At the r2SCAN level, the (33-1) surface of Pd5Pb3 (C2/c) shows a surface energy γ of 0.86 J/m². At the r2SCAN level, the (311) face of HgIn2S4 (mercury thioindate) (Fd-3m, no. 227) shows a surface energy γ of 0.48 J/m². At the r2SCAN+rVV10 level, the (20-1) face of La3IrC4 (C2/m, no. 12) shows a surface energy γ of 1.29 J/m². At the r2SCAN level, the (111) face of HfNi7 (Fm-3m, no. 225) shows a surface energy γ of 1.98 J/m². According to r2SCAN, the (100) surface of LiAlMo2N4 (Pnnm) has a surface energy γ of 2.73 J/m². At the r2SCAN+rVV10 level, the (411) face of Re3As7 (Im-3m, no. 229) shows a surface energy γ of 1.22 J/m². According to r2SCAN, the (100) face of FeNi2Zn (I4/mmm, no. 139) has a surface energy γ of 2.22 J/m². At the r2SCAN+rVV10 level, the (110) face of half-Heusler LiMgAs shows a surface energy γ of 0.86 J/m². At the r2SCAN level, the (331) face of MoFeSi (F-43m, no. 216) (non-spin-polarized) shows a surface energy γ of 3.00 J/m². At the r2SCAN level, the (101) face of K3PdH3 (P42/mnm, no. 136) (remark: may be polar) shows a surface energy γ of 0.33 J/m². At the r2SCAN+rVV10 level, the (001) face of Na2MgCl4 (Imma, no. 74) shows a surface energy γ of 0.30 J/m². According to r2SCAN, the (20-21) surface of ZnScZr2N2 (P63/mmc) (remark: perhaps lowered by a distortion) has a surface energy γ of 1.58 J/m². According to r2SCAN, the (10-10) face of Ca27PdC27Se8 (P-6m2, no. 187) (remark: may be polar) has a surface energy γ of 0.88 J/m². At the PBEsol level, the (21-30) face of Mo2ZnN (P63/mmc, no. 194) shows a surface energy γ of 2.15 J/m². According to r2SCAN, the (100) surface of ZnAl2S4 (Fd-3m) (another cut) (remark: may be polar) has a surface energy γ of 0.87 J/m². According to r2SCAN, the (134) surface of Ti2B2O7 (C2/c) has a surface energy γ of 0.70 J/m². At the r2SCAN+rVV10 level, the (001) face of Cd4Te3Se (Pmm2, no. 25) shows a surface energy γ of 0.47 J/m². According to PBEsol, the (001) face of Zr24IrO47 (P1, no. 1) has a surface energy γ of 1.44 J/m². According to r2SCAN+rVV10, the (312) face of TlInSe2 (thallium indium selenide) (I-42d, no. 122) has a surface energy γ of 0.44 J/m². According to r2SCAN, the (110) surface of Mg2Cd14TeS15 (P4/mmm) has a surface energy γ of 0.35 J/m². According to LDA, the (112) face of SrCa2Cu2ZnSi3 (Cmcm, no. 63) has a surface energy γ of 1.08 J/m². At the r2SCAN level, the (01-11) face of Sr2LaN2Cl (P-3m1, no. 164) shows a surface energy γ of 0.64 J/m². According to LDA, the (111) face of Pd7In (Fm-3m, no. 225) has a surface energy γ of 1.70 J/m². According to r2SCAN, the (10-3) face of ScAlGe3O9 (P-1, no. 2) has a surface energy γ of 1.14 J/m².